First-principles data

Compound  Space group  System  Method  Workfunction [eV]
Ti2SiGe  C2/m, no. 12  (100) surface plane, 8.9-Å-thick slab  PBE  3.73
GaAl2As3  Immm  (001) surface, 16.8 Å film  PBEsol  4.71